[PBEsol+DMFT] WNiAl2 [Fm-3m]: largest long-lived d-shell local moment in the paramagnetic state = 0.018 μ_B, largest equal-time local magnetic moment of any d shell = 0.978 μ_B
[r2SCAN] CsRbSb2S4 [C2], (100) surface, 7.9 Å film: surface energy = 0.15 J m-2